DFT results

With hybrid DFT (HSE06), we obtain for the point defect Rh_Si in zinc-blende Ge0.5Si0.5 (ordered model, neutral, 1 unpaired electron) (remark: rough, as its electronic state depends on the k-points) a distance between Rh and its 3 nearest Ge neighbours of 2.38 Å, a harmonic rhodium–germanium stretch constant for the 3 closest germanium atoms of 8.3 eV/Å², a d(Rh–Ge) for the 4th nearest Ge atom of 2.38 Å and a k_stretch(Rh–Ge) for the 4th nearest Ge of 9.0 eV/Å².